With r2SCAN, we obtain for a Zn atom (bonded to 4 O; 3.12 Å from the defect) at an O vacancy (charge +2; the missing O was bonded to 1 In, 1 Ga and 1 Zn; nearest metals Ga at 1.7 Å, Zn at 2.4 Å, In at 2.9 Å, Zn at 3.1 Å and In at 3.6 Å) in amorphous InGaZnO₄ generated with a cooling rate of 270 K/ps (remark: not checked against measurements; a learned potential made the glass; the structure isn't a minimum in HSE06; without the cell's charged background, about 0.2 eV higher per unit of positive charge; with the core hole its sign may differ) an initial-state Zn 1s binding-energy shift (relative to its element's mean in the defect-free film) of -0.11 eV and an initial-state Zn 1s binding-energy shift (relative to the same atom without the defect) of -0.37 eV.
With r2SCAN, we obtain for a Zn atom (bonded to 4 O; 3.36 Å from the defect) at interstitial H (charge -1; as a hydroxyl; nearest metals Zn at 2.3 Å, Zn at 2.4 Å, Ga at 2.5 Å, Zn at 2.5 Å and Zn at 2.6 Å) in amorphous Ga-Zn oxide (Ga:Zn = 1:5) (remark: not checked against measurements; a learned potential made the glass; it may ionize in a larger cell; metals trap two of the electrons, and in HSE06 such forms are almost never as stable as charge +1; includes a lasting rearrangement of the glass; without the cell's charged background, about 0.2 eV higher per unit of positive charge; with the core hole its sign may differ) an initial-state Zn 1s binding-energy shift (relative to its element's mean in the defect-free film) of 0.23 eV and an initial-state Zn 1s binding-energy shift (relative to the same atom without the defect) of -0.04 eV.
With r2SCAN, we obtain for a Zn atom (bonded to 4 O; 3.46 Å from the defect) at an O vacancy (charge 0; the missing O was bonded to 2 In and 2 Zn; nearest metals Zn at 1.6 Å, In at 2.0 Å, Zn at 2.2 Å, In at 2.6 Å and Zn at 2.7 Å) in amorphous oxide of In and Zn in the atomic ratio 1:3 (remark: not checked against measurements; a learned potential made the glass; it may ionize in a larger cell; with the core hole its sign may differ) an initial-state Zn 1s binding-energy shift (relative to its element's mean in the defect-free film) of -0.20 eV and an initial-state Zn 1s binding-energy shift (relative to the same atom without the defect) of 0.01 eV.
Calculations on a Zn atom (bonded to 4 O and 1 H; to 4 O without the defect; 1.95 Å from the defect) at an O vacancy holding one H (charge -1; as H on metal; the missing O was bonded to 2 Ga and 1 Zn; nearest metals Ga at 1.6 Å, Zn at 2.0 Å, In at 3.0 Å, Zn at 3.2 Å and Zn at 3.4 Å) in a-In–Ga–Zn–O with cation ratio In:Ga:Zn = 1:1:2 with r2SCAN (remark: not checked against measurements; a learned potential made the glass; it may ionize in a larger cell; metals trap two of the electrons, and in HSE06 such forms are almost never as stable as charge +1; includes a lasting rearrangement of the glass; without the cell's charged background, about 0.2 eV higher per unit of positive charge; with the core hole its sign may differ) yield an initial-state Zn 1s binding-energy shift (relative to its element's mean in the defect-free film) of -0.05 eV and an initial-state Zn 1s binding-energy shift (relative to the same atom without the defect) of 0.05 eV.
Calculations on a Zn atom (neighbours O at 1.90, 2.00, 2.03 and 2.07 Å; nearest metal In at 2.90 Å) in amorphous oxide of In and Zn in the atomic ratio 1:1 (melt-quench model no. 4, without defects) with r2SCAN (remark: not checked against measurements; a learned potential made the glass) yield an initial-state Zn 1s binding-energy shift (relative to its element's mean in the defect-free film) of 0.15 eV.
Calculations on a Zn atom (bonded to 4 O; 3.64 Å from the defect) at an O vacancy (charge +2; the missing O was bonded to 1 In, 1 Ga and 2 Zn; nearest metals Zn at 2.3 Å, In at 2.7 Å, Zn at 2.7 Å, Ga at 2.9 Å and Ga at 3.3 Å) in a-In–Ga–Zn–O with cation ratio In:Ga:Zn = 3:1:2 with r2SCAN (remark: not checked against measurements; a learned potential made the glass; without the cell's charged background, about 0.2 eV higher per unit of positive charge; with the core hole its sign may differ) yield an initial-state Zn 1s binding-energy shift (relative to its element's mean in the defect-free film) of -0.36 eV and an initial-state Zn 1s binding-energy shift (relative to the same atom without the defect) of -0.10 eV.